4H-SiC (space group P63mc) (+1.5% biaxial strain in the (0001) plane) was studied in PBE, where its energy relative to the unstrained cell equals 8.237 meV/atom and its mean in-plane stress, positive in tension equals 8.193 GPa. Within PBE+D3(BJ), monoclinic Bi2Sb2Se3Te3 (space group Pm) is found to have a shortest distance from Te to its first shell of neighbours of 2.977 Å and a longest distance from Te to its first shell of neighbours of 3.208 Å. Within PET-OMat-S (machine-learned potential), rhombohedral W3CP2 (space group R32) is found to have an elastic constant C44 of 177.8 GPa. tetragonal NbSnC2 (space group P-4m2) was studied in PBE+SOC, where its density of states at the Fermi level equals 0.527 states/eV per atom and its mean Fermi velocity equals 4.189 10⁵ m/s.